DFT results

Q: What does ωB97X give for BaLaNO [R3m] (+1% biaxial strain in the (10-10) plane)?
A: The computed lowest direct band-gap energy E_dir is 6.703 eV.

Task: estimate the r2SCAN result for Zr2TaN3 [No. 12] (remark: doubtful: two programs disagree under PBEsol).
Answer: b-axis lattice constant 9.574 Å

Q: What does r2SCAN give for wolframite-type MgWO4 (under biaxial strain of -2% in the (001) plane)?
A: The lowest zone-centre optic mode frequency (negative when imaginary) is 100.3 1/cm.

Task: estimate the LDA result for CoGaAl2 [Cmcm].
Answer: density of electronic states g(E) within roughly 0.2 eV on either side of the Fermi level 0.359 states/eV per atom

Q: What does r²SCAN+rVV10 give for SnMoSe4 [No. 8]?
A: The density of electronic states g(E) within roughly 0.2 eV on either side of the Fermi level is 0.407 states/eV per atom.

Q: What does r2SCAN give for MnFeSn2 [No. 225]?
A: The mean atomic volume is 18.8 Å³ per atom.

In experiments on unstrained ZnSe (F-43m), the band gap is 2.58 eV (298 K, direct).
Q: What does LC-ωPBE give for ZnSe [No. 160] (under biaxial strain of +2% in the (0001) plane)?
A: The computed lowest direct band-gap energy E_dir is 6.958 eV, the energy relative to the unstrained structure is 8.177 meV per atom and the average in-plane stress (tensile positive) is 2.905 GPa.

Task: estimate the PBEsol result for InAl3AsP3 [No. 160].
Answer: lowest zone-centre optic mode frequency (negative when imaginary) 53.90 1/cm, lattice thermal conductivity at 300 K, averaged over x, y and z 26.72 W/(m·K), 300 K lattice thermal conductivity (LTC) transverse to the c axis 32.90 W/(m·K) and mean κ_lat of the monoisotopic crystal at T = 300 K 26.76 W/(m·K)

Task: estimate the r2SCAN result for Zr8Pt2AgAu [No. 139] (under biaxial strain of -0.8% in the (100) plane).
Answer: c 22.03 Å, ρ 9.635 g/cm3, ⟨dNN⟩ 2.919 Å, min. Au–1NN distance 2.974 Å, maximum first-shell bond length around gold 3.339 Å and (100) out-of-plane strain 0.877 %

Task: estimate the PET-OMat-S (machine-learned potential) result for BaMg4GeSi2 [No. 123].
Answer: lowest zone-centre optic mode frequency (negative when imaginary) 93.36 1/cm

Q: What does SevenNet-0 (machine-learned potential) give for BeHgGeSe4 [No. 82]?
A: The B0 is 32 GPa.

Q: What does PET-MAD-S 1.6 (machine-learned potential) give for TaWRu4Ir2 [No. 12]?
A: The mean atomic volume is 14.4 Å³ per atom.